MgTeCl₆ (R-3)
functional: r²SCAN+rVV10 with independent particles and G0W0's gap, at 230 nm
birefringence at 230 nm, if that lies below the direct gap: 0.317
refractive index at 230 nm, if that lies below the direct gap: 2.67